ordered Mo$_{0.5}$W$_{0.5}$Cl$_{3}$Br (Imm2, orthorhombic) was studied in r2SCAN+rVV10, where its mass density equals 4.465 g/cm³, its nearest-neighbor distance averaged over all atoms equals 2.374 angstrom, its unit-cell edge length a equals 7.989 angstrom, its lattice parameter b equals 9.176 angstrom, its c-axis lattice parameter equals 6.618 angstrom and its mean bond length at the W site for 7-fold coordination equals 2.457 angstrom.